Computed values

r2SCAN gives Sc4Hf7N12 (C2/m) a density of 9.69 g cm⁻³, an E_compound − E_competing phases of 25 meV atom⁻¹, an E_coh of 7.15 eV/atom and a Fermi-level density of states of 0.18 per eV per atom.